Calculated properties

the (11-20) Ge6SiC surface in P3m1 (7.7 Å film) was studied in PBE, where its N(E) within ~0.2 eV of EF equals 0.173 states/eV per atom.
the (111) Cu3Au-type NaPb3 surface (14.0 Å film) was studied in PBEsol, where its N(E) within ~0.2 eV of EF equals 0.416 states/eV per atom.
Within LDA, the (010) RuRhCoAl3 surface in Amm2 (4.1 Å film) is found to have a N(E) within ~0.2 eV of EF of 1.125 states/eV per atom.
Within RPBE, the (010) surface of HfTiSi4 in Amm2 (7.2 Å film) is found to have a N(E) within ~0.2 eV of EF of 0.690 states/eV per atom.
Within PBEsol, the (110) Li2IrGa surface in F-43m (8.4 Å film) is found to have a N(E) within ~0.2 eV of EF of 0.441 states/eV per atom.
the (110) Fe2CoNi surface in Pmmm (8.2 Å film) was studied in PBE, where its N(E) within ~0.2 eV of EF equals 1.142 states/eV per atom, its spin polarization near EF equals -71.30 % and its max. atomic spin moment ms equals 2.799 μB.
The (11-20) surface of VWN2 in P-6m2 (7.1 Å film) was studied in PBE, where its N(E) within ~0.2 eV of EF equals 0.524 states/eV per atom.
the (0001) HfNi3 surface in P63/mmc (12.9 Å film) was studied in r2SCAN (remark: doubtful), where its N(E) within ~0.2 eV of EF equals 0.366 states/eV per atom.